Simulation summary

formula	symmetry	system	method	remark	result
SnSi2CGe2	Imm2	(100) surface, 7.7 Å film	DFT (PBE)	-	mean distance to the nearest neighbour 2.098 Å; distance between the film's outermost nuclei 6.569 Å; shortest distance between two atoms 1.786 Å
Sb2SSeTe	R3m	nanosheet, 2L	PBE+D3(BJ)	-	mean distance to the nearest neighbour 2.823 Å; height between the outermost atoms 16.51 Å; mean spacing of the layers 9.475 Å
GaAlPSb	R3m	(11-20) surface, 6.1 Å film	DFT (PBEsol)	-	mean distance to the nearest neighbour 2.420 Å; distance between the film's outermost nuclei 4.893 Å; shortest distance between two atoms 2.321 Å
TiMoSi2	P21/m	(010) surface, 4.0 Å film	DFT (PBEsol)	-	mean distance to the nearest neighbour 2.511 Å; distance between the film's outermost nuclei 2.909 Å; shortest distance between two atoms 2.491 Å
tetragonal LaC2	-	(001) face, film 13.1 angstroms in thickness	DFT (PBEsol)	-	mean distance to the nearest neighbour 1.712 Å; distance between the film's outermost nuclei 11.02 Å; shortest distance between two atoms 1.289 Å
HfZrS4	C2/m	sheet, 2 layers	PBE+D3(BJ)	-	mean distance to the nearest neighbour 2.545 Å; height between the outermost atoms 8.685 Å; mean spacing of the layers 5.765 Å
Li2TaSbO6	R-3	(11-20) surface, 5.2 Å film	DFT (PBE)	-	mean distance to the nearest neighbour 1.919 Å; distance between the film's outermost nuclei 4.810 Å; shortest distance between two atoms 1.796 Å
ZrGeTe	P4/nmm	(100) face, film 9.6 angstroms in thickness	DFT (PBE)	-	mean distance to the nearest neighbour 2.846 Å; distance between the film's outermost nuclei 8.120 Å; shortest distance between two atoms 2.707 Å
NbW	Cmme	(100) face, film 9.7 angstroms in thickness	DFT (PBE)	-	mean distance to the nearest neighbour 2.636 Å; distance between the film's outermost nuclei 8.118 Å; shortest distance between two atoms 2.559 Å
NiSePS2	C2	nanosheet, 1-layer	PBE+D3(BJ)	-	mean distance to the nearest neighbour 2.157 Å; height between the outermost atoms 3.294 Å; lattice constant a 5.853 Å; lattice constant b 10.22 Å
BN	P-6m2	nanosheet, 2L	rVV10	-	mean distance to the nearest neighbour 1.456 Å; height between the outermost atoms 3.346 Å; mean spacing of the layers 3.345 Å
YCrO3	Pnma	(100) face, film 5.5 angstroms in thickness	DFT (PBEsol)	not the ground state	mean distance to the nearest neighbour 1.948 Å; distance between the film's outermost nuclei 4.612 Å; shortest distance between two atoms 1.867 Å
Ba2LaNbO6	C2/m	(010) face, film 6.1 angstroms in thickness	DFT (PBE)	-	mean distance to the nearest neighbour 2.146 Å; distance between the film's outermost nuclei 4.994 Å; shortest distance between two atoms 1.842 Å
PdTa2S4Se2	C2/m	nanosheet, 1-layer	PBE+D3(BJ)	-	mean distance to the nearest neighbour 2.442 Å; height between the outermost atoms 3.674 Å; lattice constant a 3.276 Å; lattice constant b 18.48 Å
Zr2CN	P4/nmm	(100) face, film 4.9 angstroms in thickness	DFT (PBEsol)	-	mean distance to the nearest neighbour 2.238 Å; distance between the film's outermost nuclei 3.226 Å; shortest distance between two atoms 2.204 Å
NiCu5	C2/m	(100) surface, 18.4 Å film	DFT (PBEsol)	-	mean distance to the nearest neighbour 2.484 Å; distance between the film's outermost nuclei 16.29 Å; shortest distance between two atoms 2.468 Å